the insertion channel of the gas-phase SiCl2 + AlF3 reaction leading to Al(SiCl2F)F2 was studied in CCSD(T)//ωB97X-D3(BJ), where its reaction enthalpy at 298 K equals -102.7 kJ/mol.

Within ωB97M-V//PBE0-D3(BJ), the gas-phase reaction Zr(NHiPr)(NMe2)3 → Zr(NH2)(NMe2)3 + propene (remark: not checked against measurements) is found to have a reaction enthalpy at 298 K of 69.5 kJ/mol, a Gibbs energy of reaction at 298 K and 1 bar of 10 kJ/mol, a Gibbs energy of reaction at 500 K and 1 bar of -32 kJ/mol and a Gibbs energy of reaction at 700 K and 1 bar of -74 kJ/mol.

the vapor-phase ligand metathesis of HfCl4 with Al(CH3)3 giving Hf(CH3)Cl3 and Al(CH3)2Cl was studied in CCSD(T)//ωB97X-D3(BJ) (remark: not checked against measurements), where its reaction enthalpy at 298 K equals 12.3 kJ/mol.

Ga(CH3)3 + HCl → Ga(CH3)2Cl + CH4 (gas-phase protonolysis) was studied in r2SCAN-D4//ωB97X-D3(BJ), where its reaction enthalpy at 298 K equals -157.2 kJ/mol.

Within CCSD(T)//PBE0-D3(BJ), the gas-phase reaction BCl2(O2CH) → BHCl2 + CO2 (remark: not checked against measurements) is found to have a reaction enthalpy at 298 K of 59.6 kJ/mol.

the gas-phase reaction CH3NHCH2CH2N(CH3)CH3 → CH3NHCHCH2 + HN(CH3)2 was studied in rev-vdW-DF2//PBE0-D3(BJ) (remark: not checked against measurements), where its reaction enthalpy at 298 K equals 39.1 kJ/mol.

the gas-phase oxidative addition Mo(CH2CHCH2)Cp(CO) + SiH4 → MoH(CH2CHCH2)(SiH3)Cp(CO) was studied in PW6B95-D3(BJ)//ωB97X-D3(BJ) (remark: the same calculation in ωB97M-V missed its lab check on transition metals' reaction enthalpies; the bond is only partly broken in the product), where its reaction enthalpy at 298 K equals -123.0 kJ/mol.

the gas-phase silylation Ru(CH3)Cp(CO)2 + Si2H6 → Ru(SiH3)Cp(CO)2 + SiH3CH3 was studied in PW6B95-D3(BJ)//ωB97X-D3(BJ) (remark: not checked against measurements), where its reaction enthalpy at 298 K equals -124.6 kJ/mol.

OsO4 + CH4 → OsO2(CH3O)(OH) (addition, gas phase) was studied in r2SCAN-D4//ωB97X-D3(BJ) (remark: not checked against measurements), where its reaction enthalpy at 298 K equals 23.9 kJ/mol.

Within CCSD(T)//PBE0-D3(BJ), the gas-phase reaction SEt2 → SHEt + C2H4 (remark: not checked against measurements) is found to have a reaction enthalpy at 298 K of 88.1 kJ/mol.

the gas-phase reaction cyclo[CH(CH2CH3)CH2CH2CH2CH2] → cyclo[CH(CH2)CH2CH2CH2CH2] + CH3 was studied in PBE0-D3(BJ) (remark: not checked against measurements), where its reaction enthalpy at 298 K equals 363.6 kJ/mol and its reaction entropy at 298 K and 1 bar equals 176 J/(mol K).

the formation of Al(N(CH3)2)F2 and SiH3F from AlF3 and SiH3N(CH3)2 by gas-phase ligand exchange was studied in r2SCAN-D4//ωB97X-D3(BJ) (remark: not checked against measurements), where its reaction enthalpy at 298 K equals -0.8 kJ/mol.

Within PBE0-D3(BJ), the gas-phase reaction GaH2(tBu) → GaH3 + Me2C=CH2 (remark: not checked against measurements) is found to have a reaction enthalpy at 298 K of 89.9 kJ/mol and a reaction entropy at 298 K and 1 bar of 130 J/(mol K).

the gas-phase insertion SiH3CH3 + SiH2 → CH3SiH2SiH3 was studied in ωB97M-V//ωB97X-D3(BJ), where its reaction enthalpy at 298 K equals -216.4 kJ/mol, its Gibbs energy of reaction at 100 °C and 1 bar equals -164.9 kJ/mol, its Gibbs energy of reaction at 200 °C and 1 bar equals -151.0 kJ/mol, its Gibbs energy of reaction at 300 °C and 1 bar equals -137.2 kJ/mol and its Gibbs energy of reaction at 400 °C and 1 bar equals -123.6 kJ/mol.

the gas-phase reaction BH2N(C(CH3)(NCH3))(CH3) → CH3NC(CH3)NCH2 + BH3 was studied in optB88-vdW//PBE0-D3(BJ) (remark: not checked against measurements), where its reaction enthalpy at 298 K equals 262.4 kJ/mol.

the gas-phase reaction Fe(dmap)2 + H2O → Fe(OH)(dmap) + Hdmap (dmap: 1-dimethylamino-2-propoxo) was studied in ωB97M(2)//PBE0-D3(BJ) (remark: not checked against measurements; a ground state's spin is unsure), where its reaction enthalpy at 298 K equals 62.2 kJ/mol.